First-principles data

crystal	space group	system	functional	result
manganese oxide (Mn5O8)	C2/m	transition: Néel	r2SCAN+U fit to orders	Weiss constant from a fit to ordered spin states 98 K; width of the magnon spectrum from mapping the energies of magnetic orders onto a spin model 45 meV; spin-wave velocity (total-energy mapping) 1.9 km s⁻¹
HfZr2VAl3 intermetallic	P-6m2	-	r2SCAN	crystal density 6.35 g cm⁻³; cohesive energy of the solid 5.06 eV atom⁻¹; DOS at EF 0.48 per eV per atom